K2CdSbH(100) surface (P21/m, no. 11), film 14.1 angstroms in thickness by hybrid DFT (HSE06) => electron affinity (EA) 0.94 eV
CdGa2HfO6(11-20) surface (P-3m1, no. 164), film 3.4 angstroms in thickness by HISS => electron affinity (EA) 3.35 eV
ScZrTaO6(100) surface (P42nm, no. 102), film 7.2 angstroms in thickness by WC => electron affinity (EA) 4.05 eV
InVO4-V(001) surface, film 9.8 angstroms in thickness by DFT (PBEsol) => electron affinity (EA) 5.07 eV
MgBiS2Br, (100) slab, thickness: approx. 13 Å, indexing: ordered cell by HISS => electron affinity (EA) 3.67 eV
KCrO2(11-20) surface (P63/mmc, no. 194), film 6.1 angstroms in thickness by r²SCAN+rVV10 (remark: not the ground state) => electron affinity (EA) 1.06 eV
LuAgTe2(11-20) surface (P-3m1, no. 164), film 10.6 angstroms in thickness by r²SCAN+SOC => electron affinity (EA) 4.05 eV
RbMgBi(100) surface (P4/nmm, no. 129), film 7.4 angstroms in thickness by WC => electron affinity (EA) 3.05 eV
Y2NiF8(110) surface (C2/m, no. 12), film 11.0 angstroms in thickness by DFT (LDA) => electron affinity (EA) 4.83 eV
BaHfS3 (Pnma), (001) surface, 10.4 Å film by DFT (PBEsol) (remark: doubtful: the cells may differ in a second way, such as a distortion that only some of them made, so their differences needn't come from the stated change) => electron affinity (EA) 4.68 eV
SrMgSn(100) surface (Pnma, no. 62), film 8.1 angstroms in thickness by DFT (r2SCAN) => electron affinity (EA) 4.08 eV
ordered Sc0.5In0.25Al0.25N(110) surface (P4mm, no. 99), film 6.7 angstroms in thickness by HISS => electron affinity (EA) 1.90 eV
Cu2HgGeSSe3(010) surface (Cm, no. 8), film 8.0 angstroms in thickness by HSE12s => electron affinity (EA) 4.40 eV
MgCdHg3S5 (R3m), (11-20) surface, 8.3 Å film by DFT (r2SCAN) => electron affinity (EA) 4.49 eV
ordered Mg0.5Zn0.5Te(010) surface (Pna21, no. 33), film 17.7 angstroms in thickness by hybrid DFT (HSE06) => electron affinity (EA) 3.06 eV
CsBF4(001) surface (Pnma, no. 62), film 11.5 angstroms in thickness by vdW-DF3-opt1 => electron affinity (EA) 1.30 eV
Sn5SSe4 (I4/mmm), (001) surface, 14.8 Å film by DFT (LDA) => electron affinity (EA) 4.09 eV
GeSi6C(11-20) surface (R3m, no. 160), film 3.7 angstroms in thickness by DFT (r2SCAN) => electron affinity (EA) 4.48 eV
GeSi5(010) surface (P21/m, no. 11), H-capped slab of thickness 7.7 Å by DFT (PBEsol) => electron affinity (EA) 3.56 eV
Cd2SeTe (Pmn21), (010) surface, 8.9 Å film by DFT (r2SCAN) => electron affinity (EA) 4.02 eV
Sr3GeO(100) surface (Pnma, no. 62), film 3.5 angstroms in thickness by DFT (r2SCAN) => electron affinity (EA) 2.35 eV
CaPS3, sheet by HISS => electron affinity (EA) 3.56 eV
Ba2InO3Br(100) surface (P4/nmm, no. 129), film 4.2 angstroms in thickness by hybrid DFT (HSE06) => electron affinity (EA) 3.16 eV
ordered Cd0.2Zn0.8Se0.2Te0.8(100) surface (Imm2, no. 44), film 8.6 angstroms in thickness by rev-vdW-DF2 => electron affinity (EA) 3.66 eV
Rb2Hg2SnI4(101) surface (I4/mmm, no. 139), film 18.8 angstroms in thickness by DFT (PBEsol) => electron affinity (EA) 4.15 eV
Ga2BAs3(100) surface (I-4m2, no. 119), film 3.8 angstroms in thickness by HISS => electron affinity (EA) 3.44 eV
CsZnBr3(001) surface (C2/m, no. 12), film 5.8 angstroms in thickness by DFT (r2SCAN) => electron affinity (EA) 1.80 eV
In3Al2N4As(11-20) surface (R3m, no. 160), film 5.3 angstroms in thickness by DFT (r2SCAN) => electron affinity (EA) 4.52 eV
Mo2S2SeTe (Pm), sheet, 1 layer by DFT (r2SCAN) (remark: doubtful) => electron affinity (EA) 3.78 eV
SnGe2(110) surface (Imma, no. 74), H-capped slab of thickness 8.0 Å by DFT (r2SCAN) => electron affinity (EA) 3.32 eV
CsTiO6I(11-20) surface (P312, no. 149), film 10.4 angstroms in thickness by hybrid DFT (HSE06) => electron affinity (EA) 4.60 eV
Sb2S3 (P21/m), sheet, 3 layers by HSE06+D3(BJ) => electron affinity (EA) 3.87 eV